PBEsol+DMFT at 600 K with a fixed double counting, paramagnetic gives Ca8La4Ni3Ti6N18 [C2/m] (double counting: fixed, bands: pbesol, kelvin: 600) a theoretical paramagnetic-phase band gap from dynamical mean-field theory of 0.0 eV, a DMFT mass enhancement 1/Z of 2.67, a Sommerfeld constant per formula unit calculated within DMFT of 102.0 mJ/(mol K²), a largest dynamically screened local magnetic moment along a single axis in the paramagnetic phase (DMFT) of 0.65 μB and a largest equal-time local moment along one axis in DMFT of 1.12 μB.
PBEsol+DMFT at 600 K with a fixed double counting, paramagnetic predicts that tetragonal ScFeC [#131] (double counting: fixed, bands: pbesol, kelvin: 600) has a theoretical paramagnetic-phase band gap from dynamical mean-field theory of 0.0 eV, a DMFT mass enhancement 1/Z of 2.50, a Sommerfeld constant per formula unit calculated within DMFT of 19.3 mJ/(mol K²), a largest dynamically screened local magnetic moment along a single axis in the paramagnetic phase (DMFT) of 1.10 μB and a largest equal-time local moment along one axis in DMFT of 1.99 μB.
PBEsol+DMFT at 600 K with a fixed double counting, paramagnetic predicts that Co6NiPt [Fm-3m] (double counting: fixed, bands: pbesol, kelvin: 600) has a theoretical paramagnetic-phase band gap from dynamical mean-field theory of 0.0 eV, a DMFT mass enhancement 1/Z of 2.50, a Sommerfeld constant per formula unit calculated within DMFT of 143.0 mJ/(mol K²), a largest dynamically screened local magnetic moment along a single axis in the paramagnetic phase (DMFT) of 0.90 μB and a largest equal-time local moment along one axis in DMFT of 1.67 μB.
PBEsol+DMFT at 600 K, paramagnetic gives cubic Sr3V4O12 [#229] (double counting: following, bands: pbesol, kelvin: 600) a theoretical paramagnetic-phase band gap from dynamical mean-field theory of 0.0 eV, a DMFT mass enhancement 1/Z of 1.31, a Sommerfeld constant per formula unit calculated within DMFT of 16.6 mJ/(mol K²), a largest dynamically screened local magnetic moment along a single axis in the paramagnetic phase (DMFT) of 0.15 μB and a largest equal-time local moment along one axis in DMFT of 1.50 μB.
PBEsol+DMFT at 600 K with a fixed double counting, paramagnetic gives Ti2Fe2C [Fd-3m] (double counting: fixed, bands: pbesol, kelvin: 600) a theoretical paramagnetic-phase band gap from dynamical mean-field theory of 0.0 eV, a DMFT mass enhancement 1/Z of 2.17, a Sommerfeld constant per formula unit calculated within DMFT of 33.9 mJ/(mol K²), a largest dynamically screened local magnetic moment along a single axis in the paramagnetic phase (DMFT) of 1.13 μB and a largest equal-time local moment along one axis in DMFT of 2.11 μB.
r²SCAN+DMFT at 600 K with a fixed double counting, paramagnetic gives orthorhombic MgMnPd2 [#51] (double counting: fixed, kelvin: 600) a theoretical paramagnetic-phase band gap from dynamical mean-field theory of 0.0 eV, a largest dynamically screened local magnetic moment along a single axis in the paramagnetic phase (DMFT) of 3.85 μB and a largest equal-time local moment along one axis in DMFT of 3.94 μB.
PBEsol+DMFT at 600 K with a fixed double counting, paramagnetic predicts that tetragonal Cr4Pd [#87] (double counting: fixed, bands: pbesol, kelvin: 600) has a theoretical paramagnetic-phase band gap from dynamical mean-field theory of 0.0 eV, a DMFT mass enhancement 1/Z of 1.95, a Sommerfeld constant per formula unit calculated within DMFT of 44.1 mJ/(mol K²), a largest dynamically screened local magnetic moment along a single axis in the paramagnetic phase (DMFT) of 1.02 μB and a largest equal-time local moment along one axis in DMFT of 2.40 μB.
PBEsol+DMFT at 600 K with a fixed double counting, paramagnetic predicts that CoPd3Ge2 [P-62m] (double counting: fixed, bands: pbesol, kelvin: 600) has a theoretical paramagnetic-phase band gap from dynamical mean-field theory of 0.0 eV, a DMFT mass enhancement 1/Z of 1.89, a Sommerfeld constant per formula unit calculated within DMFT of 25.2 mJ/(mol K²), a largest dynamically screened local magnetic moment along a single axis in the paramagnetic phase (DMFT) of 0.71 μB and a largest equal-time local moment along one axis in DMFT of 1.51 μB.
PBEsol+DMFT at 600 K with a fixed double counting, paramagnetic predicts that hexagonal Mn4C3N [#187] (double counting: fixed, bands: pbesol, kelvin: 600) has a theoretical paramagnetic-phase band gap from dynamical mean-field theory of 0.0 eV, a DMFT mass enhancement 1/Z of 1.33, a Sommerfeld constant per formula unit calculated within DMFT of 11.2 mJ/(mol K²), a largest dynamically screened local magnetic moment along a single axis in the paramagnetic phase (DMFT) of 0.21 μB and a largest equal-time local moment along one axis in DMFT of 1.88 μB.
PBEsol+DMFT at 600 K with a fixed double counting, paramagnetic gives monoclinic LiMgNi2Ti8N12 [#12] (double counting: fixed, bands: pbesol, kelvin: 600) a theoretical paramagnetic-phase band gap from dynamical mean-field theory of 0.0 eV, a DMFT mass enhancement 1/Z of 3.21, a Sommerfeld constant per formula unit calculated within DMFT of 97.1 mJ/(mol K²), a largest dynamically screened local magnetic moment along a single axis in the paramagnetic phase (DMFT) of 0.60 μB and a largest equal-time local moment along one axis in DMFT of 1.37 μB.
r²SCAN+DMFT at 600 K with a fixed double counting, paramagnetic predicts that hexagonal NbWS4 [#187] (double counting: fixed, bands: r2scan, kelvin: 600) has a theoretical paramagnetic-phase band gap from dynamical mean-field theory of 0.0 eV, a DMFT mass enhancement 1/Z of 1.13, a Sommerfeld constant per formula unit calculated within DMFT of 6.7 mJ/(mol K²), a largest dynamically screened local magnetic moment along a single axis in the paramagnetic phase (DMFT) of 0.21 μB and a largest equal-time local moment along one axis in DMFT of 1.68 μB.
PBEsol+DMFT at 600 K with a fixed double counting, paramagnetic gives rhombohedral Mg6CoRu3 [#155] (double counting: fixed, bands: pbesol, kelvin: 600) a theoretical paramagnetic-phase band gap from dynamical mean-field theory of 0.0 eV, a DMFT mass enhancement 1/Z of 1.40, a Sommerfeld constant per formula unit calculated within DMFT of 32.9 mJ/(mol K²), a largest dynamically screened local magnetic moment along a single axis in the paramagnetic phase (DMFT) of 0.50 μB and a largest equal-time local moment along one axis in DMFT of 1.49 μB.
PBEsol+DMFT at 600 K with a fixed double counting, paramagnetic gives hexagonal MnB3 [#187] (double counting: fixed, bands: pbesol, kelvin: 600) a theoretical paramagnetic-phase band gap from dynamical mean-field theory of 0.0 eV, a DMFT mass enhancement 1/Z of 1.33, a Sommerfeld constant per formula unit calculated within DMFT of 3.5 mJ/(mol K²), a largest dynamically screened local magnetic moment along a single axis in the paramagnetic phase (DMFT) of 0.22 μB and a largest equal-time local moment along one axis in DMFT of 1.86 μB.
PBEsol+DMFT at 600 K with a fixed double counting, paramagnetic gives MnP-type FeP [#62] (double counting: fixed, bands: pbesol, kelvin: 600) a theoretical paramagnetic-phase band gap from dynamical mean-field theory of 0.0 eV, a DMFT mass enhancement 1/Z of 1.70, a Sommerfeld constant per formula unit calculated within DMFT of 10.0 mJ/(mol K²), a largest dynamically screened local magnetic moment along a single axis in the paramagnetic phase (DMFT) of 0.40 μB and a largest equal-time local moment along one axis in DMFT of 1.68 μB.
PBEsol+DMFT at 600 K with a fixed double counting, paramagnetic gives monoclinic Y5FeNi [#9] (double counting: fixed, bands: pbesol, kelvin: 600) a theoretical paramagnetic-phase band gap from dynamical mean-field theory of 0.0 eV, a DMFT mass enhancement 1/Z of 1.10, a Sommerfeld constant per formula unit calculated within DMFT of 24.3 mJ/(mol K²), a largest dynamically screened local magnetic moment along a single axis in the paramagnetic phase (DMFT) of 0.50 μB and a largest equal-time local moment along one axis in DMFT of 1.89 μB.
PBEsol+DMFT at 600 K with a fixed double counting, paramagnetic predicts that NbFeGe [P-62m] (double counting: fixed, bands: pbesol, kelvin: 600) has a theoretical paramagnetic-phase band gap from dynamical mean-field theory of 0.0 eV, a DMFT mass enhancement 1/Z of 3.58, a Sommerfeld constant per formula unit calculated within DMFT of 51.1 mJ/(mol K²), a largest dynamically screened local magnetic moment along a single axis in the paramagnetic phase (DMFT) of 1.40 μB and a largest equal-time local moment along one axis in DMFT of 2.11 μB.